Calculated properties

When Mn₃V₂Si₃O₁₂ (P1̄) is calculated with r²SCAN+U, the m_e* is 15.00 m_e. When YMgInCl₆ (P3̄1c) is calculated with r²SCAN+rVV10, the m_e* is 2.80 m_e.